{"compound": "Cd3SSe2", "space_group": "Cc", "system": "(010) surface, 19.1 Å film", "method": "HSE06", "surface energy [J/m2]": 0.36}